crystal & space group & case & experiment & theory & remark & result \\
\hline
tiemannite (HgSe) & - & +1.5% (001) biaxial strain & unstrained HgSe (F-43m): band gap 0.0 eV (zero-gap material) & r²SCAN+SOC & doubtful: the gap is so narrow that the bands may be crossed or inverted & calculated smallest direct gap 0.035 eV \\
B4N3P & Amm2 & - & - & vdW-DF2 & - & wavenumber of the lowest-lying optical phonon at the Brillouin zone centre (negative if imaginary) 317.1 cm^-1 \\
Sn2Pb2S3Se & R3m, #160 & [0001]–[1-100] shear strain: +1.8% & - & GGA-PBE & - & mean nearest-neighbor separation 2.878 Å; shortest center-to-vertex distance in the Se coordination polyhedron 2.907 Å; longest Se bond length in the first coordination shell 3.224 Å \\
1T-PtS2 & P-3m1, #164 & - & - & rev-vdW-DF2 & - & elastic stiffness coefficient c33 27.70 GPa; elastic stiffness coefficient c44 36.34 GPa; Voigt-Reuss-Hill Poisson ratio ν_VRH 0.197 \\
SnS2 & - & sheet & - & HSE06@PBE & - & E_vac − E_CBM 5.01 eV \\
AlInAsSb & Pmm2, #25 & -0.75% (100) biaxial strain & - & GGA-PBE & - & longest Sb bond length in the first coordination shell 2.808 Å; relative change in the (100) interplanar spacing 0.474 % \\
Fe3Ti & P4/mmm, #123 & - & - & GGA-PBE & doubtful & net spin moment 1.27 Bohr magnetons per atom \\
Ca3GeSe4 & Pmmm, #47 & - & - & MACE-MPA-0 (machine-learned potential) & - & cell volume per atom 25.8 Å3/atom \\
InCuAg2Au & R3m, #160 & at 4 GPa & - & LDA & doubtful & electronic DOS in a window of about ±0.2 eV centered on the Fermi energy 0.259 states/eV per atom \\
AlGa3N3P & P3m1, #156 & -0.75% (0001) biaxial strain & - & PET-MAD-S 1.6 (machine-learned potential) & - & elastic strain energy 1.282 meV per atom; mean biaxial stress (tension positive) -2.110 GPa \\
tetragonal CsO2 & I4/mmm, #139 & +1% (001) biaxial strain & - & GGA-PBEsol & - & wavenumber of the lowest-lying optical phonon at the Brillouin zone centre (negative if imaginary) 118.1 cm^-1 \\
Ta3Ge4Si2 & C2, #5 & - & - & r²SCAN & - & electronic DOS in a window of about ±0.2 eV centered on the Fermi energy 0.360 states/eV per atom \\